compound	space group	system	functional	remark	result
α-alumina	-	Va_O–C_O pair, charge +1, spin 1/2, about C1 symmetry, nucleus: Al with 5 O at 1.84 to 2.06 Å and 1 C at 2.08 Å, 2.08 Å from the atom with the most spin	DFT-HSE06	-	quadrupole coupling constant C_Q(²⁷Al) -6.18 MHz; EFG asymmetry parameter η 0.50; site spin magnetisation (Voronoi-cell integration) 0.044 electrons; l = 0 projected spin population in the atom's PAW sphere 0.009 electrons; local p-channel spin population (PAW-sphere projection) 0.015 electrons; d-projected spin magnetization within the atom's PAW sphere 0.008 electrons
w-aluminum nitride	-	C_i, charge 0, spin 1, about Cs symmetry, nucleus: Al with 4 N at 1.87 to 1.90 Å, 4.59 Å from the atom with the most spin, mean of 2 alike	PBEsol on HSE06 geometries	the ground state is unsure	quadrupole coupling constant C_Q(²⁷Al) 2.36 MHz; site spin magnetisation (Voronoi-cell integration) 0.005 electrons
HZO	Pc	Va_O–Al_Hf pair, polar orthorhombic phase, Hf and Zr in alternate (001) planes, charge 0, spin 1/2, on the O site with 2 Hf and 2 Zr at a mean 2.19 Å, about C1 symmetry, nucleus: Al with 6 O at 1.90 to 2.14 Å, part of the defect, 3.79 Å from the atom with the most spin	PBEsol on HSE06 geometries	-	quadrupole coupling constant C_Q(²⁷Al) -4.18 MHz; site spin magnetisation (Voronoi-cell integration) 0.003 electrons